Q: What does PBEsol give for Fe9 Si1 Sn2 (Immm)?
A: The average nearest-neighbor distance around Si (CN = 8) is 2.389 Å.

Q: What does HSEsol give for Cd3 Fe2 Ru1 (P4/mmm) (remark: doubtful: the cell isn't fully relaxed)?
A: The calculated bandgap is 0.0 eV.

Q: What does PBEsol give for Hg3 S1 Se1 Te1 (P3m1)?
A: The volume is 29 Å3/atom.

Q: What does PET-MAD-S 1.6 (machine-learned potential) give for Ti2ZnN MAX phase (+2% (0001) biaxial strain, out-of-plane dimension fixed)?
A: The strain energy Es is 10.87 meV per atom and the ⟨σ∥⟩ (tension positive) is 6.527 GPa.

In experiments on Hf1 Zr2 (phase not stated), the band gap is 0 eV (a metal, no gap).
Q: What does PBEsol give for Hf1 Zr2 (P-6m2)?
A: The calculated bandgap is 0.0 eV.

Q: What does PET-OMat-S (machine-learned potential) give for As1 Cs1 N2 (Fd-3m)?
A: The bulk modulus K is 87 GPa.

Q: What does HSE06 give for Ag2 Sc1 Y1 (P4/mmm)?
A: The mean density of states in a window of roughly ±0.2 eV centred on EF is 0.577 states/eV per atom and the average Fermi velocity is 5.766 10⁵ m/s.

Task: estimate the PBEsol result for ScW5 (Cmmm).
Answer: longitudinal acoustic velocity (polycrystalline average) 4.830 km/s, shear sound speed (polycrystalline) 2.486 km/s and elastic-constant Debye temperature TD 328.3 K

Task: estimate the HSE06 result for Ga1 Ir2 Sc1 (Fm-3m).
Answer: volume 15 Å3/atom

Task: estimate the SevenNet-0 (machine-learned potential) result for Co1 Cu1 Pt2 (Pmmm).
Answer: volume 14 Å3/atom

Task: estimate the PBEsol result for WTaRh6 (P-6m2).
Answer: mean density of states in a window of roughly ±0.2 eV centred on EF 0.625 states/eV per atom, G_Hill 157.4 GPa, E_VRH 403.4 GPa, elastic stiffness coefficient c11 525.0 GPa, elastic stiffness coefficient c12 197.5 GPa and elastic stiffness coefficient c13 184.7 GPa

In experiments on Cu2 O1 (Pn-3m), the band gap is 2.2 eV (direct).
Q: What does optB88-vdW give for Cu2 O1 (Fm-3m)?
A: The calculated bandgap is 0.0 eV.